DFT results

a Fe₃Ti/ZrO₂ gate stack was studied in r²SCAN with HSE06 band edges (remark: a learned potential made the glass; doubtful), where its Schottky barrier to the valence band equals 3.92 eV.

Within r²SCAN+rVV10, monolayer ZrNCl on W(110) is found to have an ideal work of separation (unrelaxed) of 0.415 J m-2, an interlayer distance of 3.04 angstrom, a work function Φ of the contact of 5.01 eV and a VL shift on addition of the two-dimensional layer of -0.329 eV.

HfS₂(0001) with an Au(111) overlayer was studied in r²SCAN+rVV10, where its shortest interatomic distance across the interface equals 2.90 angstrom and its interfacial dipole shift equals 0.217 eV.

the VSe₂–1L-MoSSe (Se side down) interface was studied in r²SCAN+rVV10, where its ideal work of separation (unrelaxed) equals 0.320 J m-2, its interlayer distance equals 3.40 angstrom, its work function Φ of the contact equals 5.22 eV and its VL shift on addition of the two-dimensional layer equals 0.586 eV.

CaO₂(001)/LiCoO₂(0001) was studied in r²SCAN+rVV10 with HSE06 band edges, where its hole barrier from the film into the substrate equals -1.31 eV and its electron barrier from the substrate into the film equals -0.454 eV.

AgInTe₂(110)/ZrSe₃(001) was studied in r²SCAN+rVV10 with HSE06 band edges, where its hole barrier from the film into the substrate equals 0.429 eV and its electron barrier from the substrate into the film equals 0.279 eV.

Within r²SCAN+rVV10 with HSE06 band edges, a film of Ag(100) on Ag₃PO₄(110) (remark: this method failed a lab check: a barrier's change between two metals on one substrate) is found to have a Schottky barrier to the conduction band of 0.720 eV and a Schottky barrier to the valence band of 1.05 eV.

Within r²SCAN+rVV10 with HSE06 band edges, a MoSTe/phosphorene heterobilayer is found to have an electron barrier from the bottom layer into the top layer of 0.511 eV.